Simulation summary

KRbSn2SO2 (C2/m) / SCAN / effective mass of electrons: 0.16 m0